Calculations on HfMoS4 in C2/c, no. 15 with r2SCAN+rVV10 yield a calculated density of 5.551 g/cm³, a nearest-neighbor distance averaged over all atoms of 2.411 Å, a unit cell dimension a of 11.79 Å, a unit-cell parameter b of 6.966 Å, a c-axis length of 5.866 Å and a lattice parameter β (conventional cell) of 91.18 °.